Calculated properties

Within PBEsol+DMFT at 600 K, tetragonal KCuNiF6 (space group P42/mmc, tetragonal) (double counting: following, kelvin: 600) is found to have a proportion of states on the magnetic ions at the poorer edge of the DMFT band gap, defined as 0 if the gap is absent or set by a broad band of 27 %.
Within PBEsol+DMFT at 600 K with a fixed double counting, hexagonal Ni6InSn (space group P-6m2, hexagonal) (double counting: fixed, kelvin: 600) is found to have a proportion of states on the magnetic ions at the poorer edge of the DMFT band gap, defined as 0 if the gap is absent or set by a broad band of 0.0 %.
Ni3O4 (space group Fd-3m) (double counting: following, kelvin: 600) was studied in PBEsol+DMFT at 600 K, where its proportion of states on the magnetic ions at the poorer edge of the DMFT band gap, defined as 0 if the gap is absent or set by a broad band equals 27 %.
cubic LuNi4Sn (space group F-43m, cubic) was studied in PBEsol+DMFT at 600 K with a fixed double counting, where its proportion of states on the magnetic ions at the poorer edge of the DMFT band gap, defined as 0 if the gap is absent or set by a broad band equals 0.0 %.
Within PBEsol+DMFT at 600 K, Cr2BrCl3 (space group Pm) (double counting: following, kelvin: 600) is found to have a proportion of states on the magnetic ions at the poorer edge of the DMFT band gap, defined as 0 if the gap is absent or set by a broad band of 75 % and a site-averaged persistent magnetic moment μ_Cr in DMFT of 4.0 Bohr magnetons.
Within PBEsol+DMFT at 600 K, paramontroseite VO2 is found to have a proportion of states on the magnetic ions at the poorer edge of the DMFT band gap, defined as 0 if the gap is absent or set by a broad band of 0.0 %.
LiNiO2 (space group P21/c) (double counting: following, kelvin: 600) was studied in PBEsol+DMFT at 600 K, where its proportion of states on the magnetic ions at the poorer edge of the DMFT band gap, defined as 0 if the gap is absent or set by a broad band equals 52 %.
Within PBEsol+DMFT at 600 K with a fixed double counting, tetragonal Ti2CuH2 (space group I4/mmm, tetragonal) is found to have a proportion of states on the magnetic ions at the poorer edge of the DMFT band gap, defined as 0 if the gap is absent or set by a broad band of 0.0 %.